compound & space group & case & functional & remark & result \\
\hline
Pb₃SSeTe & P3m1, #156 & - & r2SCAN meta-GGA & - & mean atomic volume 30.2 Å³/atom \\
germanium monoselenide & - & nanosheet & HSEsol & - & ionization potential (IP) 4.51 eV \\
orthorhombic TaWN$_2$ & Pmm2 & +1% biaxial strain in the (010) plane & MACE-MPA-0 (machine-learned potential) & without LO-TO splitting & highest Γ-point phonon frequency 506 cm⁻¹ \\
monoclinic ordered SnPtS$_{3.5}$Se$_{0.5}$ & Cm & - & HSE06@PBE & - & theoretical minimum direct energy gap 2.170 eV \\
In4GaAs2P3 & I-4m2 & - & SevenNet-0 (machine-learned potential) & - & mean atomic volume 26.4 Å³/atom \\
rhombohedral ordered RuSi$_{0.25}$Ge$_{0.75}$ & R3 & - & PET-OMat-S (machine-learned potential) & - & bulk modulus 172 GPa \\
hexagonal NbWS$_4$ & P$\bar{6}$m2 & +1.6% biaxial strain in the (0001) plane & rev-vdW-DF2 & - & out-of-plane strain normal to (0001) -0.447 % \\
trigonal ordered SnS$_{0.25}$Se$_{1.75}$ & P3m1 & - & PBE+D3(BJ) & - & density 6.118 g/cm3; ⟨d$_{NN}$⟩ 2.791 angstrom; lattice parameter a 3.810 angstrom; c lattice constant 22.88 angstrom; ⟨d$_{NN}$⟩ (Sn site, 6-fold coordination) 2.800 angstrom \\